formula & symmetry & case & method & remark & result \\
\hline
gaseous BCl2(OPh) & - & name: dichloro(phenoxy)borane & CCSD(T)//ωB97X-D3(BJ) & not checked against measurements & VIE 9.39 eV; adiabatic ionization energy 8.93 eV; electron affinity (adiabatic) 0.11 eV; VDE of the anion 1.63 eV \\
cobalt metal & P6$_{3}$/mmc, hexagonal & under (10$\bar{1}$0)[0001] shear, all other stress components relaxed & RPBE & not checked against measurements & γ$_{eng}$ at τ$_{peak}$ 8.8 % \\
P21/c monoclinic ZrO$_{2}$ with cation-site Al (3.12%) and anion-site Cl (1.56%) & - & σ = 0, single SQS configuration, Zr$_{31}$AlO$_{63}$Cl & r²SCAN+rVV10 & - & average clamped static dielectric constant 19.6; smallest principal component of the clamped static dielectric tensor 16.3; middle eigenvalue of the static dielectric tensor at fixed strain 20.5; maximum principal static dielectric constant, strain-clamped 21.9 \\
amorphous In-Zn mixed oxide with a molar In-to-Zn ratio of 5:1 & - & In atom (bonded to 5 O; to 6 O without the defect; 3.30 Å from the defect) at interstitial H (charge -1; as H on metal; nearest metals Zn at 1.7 Å, In at 2.2 Å, In at 2.4 Å, Zn at 3.1 Å and In at 3.1 Å) & HSE06 on r²SCAN geometries & such values missed their lab check, which had only other elements; a learned potential made the glass; usually not the lowest form at this charge; includes a lasting rearrangement of the glass; the sign means little, as η is near 1 & ¹¹⁵In nuclear quadrupole coupling constant (C_Q) -256 MHz \\
indium monophosphide & F$\bar{4}$3m, cubic & ordered alloy with Mn substituting for 1 of 8 In atoms, neutral In$_{7}$MnP$_{8}$ supercell, space group F$\bar{4}$3m, uniaxial tension along [111], all other stress components relaxed & RPBE & - & true tensile stress σ at ε = 15% 9.63 GPa; true tensile stress σ at ε = 16.3% 9.69 GPa; true tensile stress σ at ε = 17.5% 9.66 GPa; true tensile stress σ at ε = 18.8% 9.28 GPa; true tensile stress σ at ε = 20% 8.14 GPa \\
C on Ga's site with added H near the interface of SiO2 on the polar faces of GaN & - & 3.7 Å into the GaN from interface 1, the Ga face, (0001), of GaN against SiO2 & r2SCAN & one site in one model; the passivant doesn't stay bonded at the defect; not checked against measurements & H binding energy at fixed charge state q = +2 (free-atom reference, positive = bound) 4.32 eV; H binding energy at fixed charge state q = +1 (free-atom reference, positive = bound) 2.66 eV; energy gain upon attaching an isolated hydrogen atom with the electron chemical potential at the VBM of GaN 4.18 eV; energy cost of removing the bound H as a free atom with E$_{F}$ at mid-gap of GaN 3.00 eV \\
a-InGaZnO$_{4}$ terminated by OH at an areal density of 6.9 nm⁻² & - & band of the antisymmetric deformation of CH3 bonded to C (4 modes per cell) at the reacting site after the step O-AlMe(OiPr)* + H2O → O-Al(OH)(OiPr)* + CH4 (earlier: AlMe2(OiPr) monomer binds at O-H and loses Me as CH4), supercell cross-section 1.2 nm² & rev-vdW-DF2 & not checked against measurements; one small patch, and a learned potential made the glass; the product may have lower forms & infrared band strength per cell for out-of-plane polarisation 6.5 km/mol \\
amorphous In-Ga-Zn oxide (In:Ga:Zn = 1:3:6) & - & H atom (of a hydroxyl; nearest O at 0.984 and 1.66 Å; its O has Zn at 1.96 Å (which has 3 O), In at 2.12 Å (6 O)) at interstitial H (charge -1; as a hydroxyl; nearest metals Zn at 2.3 Å, Zn at 2.3 Å, Zn at 2.6 Å, Zn at 2.7 Å and In at 2.8 Å) & LAK on r²SCAN geometries & such values missed their lab check, which had only other elements; a learned potential made the glass; metals trap two of the electrons, and in HSE06 such forms are almost never as stable as charge +1 & ²H quadrupolar coupling constant (C_Q) 0.222 MHz; η$_{Q}$ 0.06 \\
amorphous Ga-Zn mixed oxide with a molar Ga-to-Zn ratio of 2:1 & - & O atom (bonded to 2 Ga and 1 Zn; 2.95 Å from the defect) at an O vacancy (charge +2; the missing O was bonded to 2 Ga and 1 Zn; nearest metals Zn at 2.6 Å, Zn at 3.0 Å, Ga at 3.1 Å, Ga at 3.2 Å and Ga at 3.6 Å) & r2SCAN & not checked against measurements; a learned potential made the glass; without the cell's charged background, about 0.2 eV higher per unit of positive charge; with the core hole its sign may differ & initial-state chemical shift of the O 1s binding energy from its mean in the defect-free film 0.28 eV; O 1s binding energy shift in the initial-state approximation, relative to the same atom without the defect 0.25 eV \\
O vacancy near the interface of SiO$_{2}$ on the polar faces of Al$_{0.25}$Ga$_{0.75}$N & - & 3.0 Å into the amorphous SiO2 from interface 1, the metal face, (0001), of Al0.25Ga0.75N against SiO2, total charge 0, reaction: Si-Si + a free H atom → Si• + H-Si, or a bridge of H & RPBE & one path at one site in one model; not checked against measurements & barrier for the forward reaction 0.27 eV; reverse reaction barrier 0.96 eV; reaction energy -0.69 eV \\
clean (110) surface of copper & - & O atom (in OH; bonded to H, and to 2 Cu of the surface) of the adsorbed product of the step H2O → OH* + H* (H2O dissociates at a bond to H), surface coverage 0.93 nm⁻² & RPBE ΔSCF on r²SCAN+rVV10 geometries & not checked against measurements; the product may have lower forms & shift in O 1s core ionisation energy (binding energy plus adsorbate-free surface work function) relative to oxygen attached to 2 H in H$_{2}$O gas -5.13 eV \\
the reaction SiHCl3* → SiHCl2* + Cl* on Si-terminated IrSi(011) (axes b < a < c) precovered with 19.1 Ir per nm² & - & 1.57 nm² cell & RPBE//rev-vdW-DF2 & the surface itself rearranges; the saddle is mainly another motion than the bond's breaking & TS energy vs. gas-phase reactant 0.72 eV \\
single V atom adsorbed on Rh(111) & - & - & transition-state theory on PBEsol & the same calculation in r2SCAN+rVV10 missed its lab check on barriers & k$_{hop}$ per path along the easiest direction (T = 25 °C) 540000 s⁻¹; k$_{hop}$ per path along the easiest direction (T = 100 °C) 1.3e+07 s⁻¹; k$_{hop}$ per path along the easiest direction (T = 250 °C) 4.7e+08 s⁻¹; k$_{hop}$ per path along the easiest direction (T = 400 °C) 3.5e+09 s⁻¹ \\
gas-phase ligand exchange between Nb(N(CH$_{3}$)$_{2}$)5 and Si$_{2}$H$_{6}$ yielding Nb(N(CH$_{3}$)$_{2}$)4(SiH$_{3}$) and SiH$_{3}$N(CH$_{3}$)$_{2}$ & - & - & ωB97X-D3(BJ) & - & activation entropy at 298 K and 1 bar relative to the separated reactants on the singlet surface -225.4 J/(mol K); ZPE correction to the singlet barrier height measured from the isolated reactants 21.1 kJ/mol \\
SiO$_{2}$ on Si$_{0.75}$Ge$_{0.25}$(110) strained to the silicon lattice & - & Si dangling bond (backed by three Si, a centre of the Pb family) with added Cl near the interface, distance from interface 2 into the Si$_{0.75}$Ge$_{0.25}$: 0.8 Å & r2SCAN & one site in one model; shallow levels aren't counted; a lower structure may be missing & equilibrium defect charge state across the full band gap of Si$_{0.75}$Ge$_{0.25}$ 0.00 e \\
p(2×2)-O on Ir(111) at a quarter monolayer in fcc hollows & - & band of the wag of CH2 bonded to C and Ir (one mode per cell) at the reacting site after the step Ru(EtCp)2 → C14H17Ru* + H* (Ru(EtCp)2 dissociates at a C-H bond of an ethyl's CH3), supercell cross-section 1.0 nm² & PBEsol & such values missed their lab check in r2SCAN+rVV10; the product may have lower forms & harmonic normal-mode frequency 1076 cm-1 \\
gaseous Zn(SH) & - & name: (sulfanyl)zinc & binary-encounter-Bethe (BEB) theory on G0W0 levels//ωB97X-D3(BJ) & not checked against measurements & electron ionization (EI) cross-section peak energy 64 eV \\
magnesium monoxide & - & Os incorporated on the Mg sublattice (Os$_{Mg}$), charge +3, spin 3/2, about Oh symmetry, nucleus: Mg with 6 O at 2.03 to 2.18 Å, 3.06 Å from the atom with the most spin, mean of 12 alike & HSE06 & - & C$_{Q}$(²⁵Mg) -3.25 MHz; quadrupolar asymmetry parameter η$_{Q}$ 0.49; Voronoi spin population of the atom 0.003 electrons; local s-channel spin population (PAW-sphere projection) 0.001 electrons \\
α-aluminum(III) oxide & - & pair made of Ga incorporated on the Al sublattice and Y incorporated on the Al sublattice (Ga$_{Al}$–Y$_{Al}$), charge -1, spin 1/2, about C1 symmetry, nucleus: O with 3 Al at 1.84 to 1.94 Å and 1 Ga at 1.94 Å, 1.94 Å from the atom with the most spin & HSE06 & this charge is never the stable one & Fermi contact hyperfine coupling a$_{iso}$ of ¹⁷O -123 MHz; ¹⁷O anisotropic HFCC A$_{aniso}$ (A∥ = A$_{iso}$ + 2A_aniso) -11.9 MHz; ¹⁷O quadrupole coupling constant 1.87 MHz; quadrupolar asymmetry parameter η$_{Q}$ 0.81; Voronoi spin population of the atom 0.079 electrons; local s-channel spin population (PAW-sphere projection) 0.013 electrons \\
gaseous GaCl2(AsH3) & - & name: (arsine)dichlorogallium & binary-encounter-Bethe (BEB) theory on G0W0 levels//ωB97X-D3(BJ) & this method missed its lab check & maximum total electron ionization cross section σ$_{max}$ 15.5 Å² \\
aqueous conversion of [Zr(C6H10NO4)(OH)(H2O)2] (capped octahedral, singlet, ligand bound by 2 alcohol O, 1 amine N and 1 carboxyl O) to [Zr(C6H11NO4)(OH)2(H2O)] (pentagonal bipyramidal, singlet, ligand bound by 1 alcohol O, 1 alcohol OH, 1 amine N and 1 carboxyl O, protonated at coordinated alcohol O) & - & balanced by liquid water; ligand, in any protonation state: bicinate & PBE0-D3(BJ)/SMD//B3LYP-D4 with no outer waters & not checked against measurements & standard Gibbs energy difference (products − reactants) at 25 °C 2.3 kJ/mol \\
O-vacancy defect close to the Al$_{2}$O$_{3}$ (amorphous)/ZnO(11$\bar{2}$0) heterointerface & - & 3.9 Å into the ZnO from interface 2, site bonded to 4 Zn & r2SCAN & one site in one model; the same calculation in HSE06 missed its lab check & +2/0 CTL relative to the ZnO VBM 0.69 eV \\
the reaction CH3CH2OH* → CH3CHOH* + H* on Mo(110) precovered with 10.7 O per nm² & - & 1.12 nm² cell & rev-vdW-DF2 & this method missed its lab check on clean surfaces' barriers; the layer has a lower arrangement that the search missed; any barrier to entering the layer is left out & TS energy vs. gas-phase reactant 0.04 eV \\
clean (110) surface of GaAs & - & N atom (in C2H6N; bonded to 2 C, and to Ga of the surface) of the adsorbed product of the step Ti(NMe2)4 → Ti(NMe2)3* + NMe2*, surface coverage 0.74 nm⁻² & r²SCAN ΔSCF on r²SCAN+rVV10 geometries & not checked against measurements; the product may have lower forms & N 1s CLS vs. N bonded to 2 C and Ti in gaseous tetrakis(dimethylamido)titanium(IV) -0.59 eV; initial-state part of the N 1s shift (relative to N bonded to 2 C and Ti in gaseous Ti(NMe2)4) 0.84 eV; final-state (screening) part of the N 1s shift (relative to N bonded to 2 C and Ti in gaseous Ti(NMe2)4) -1.43 eV \\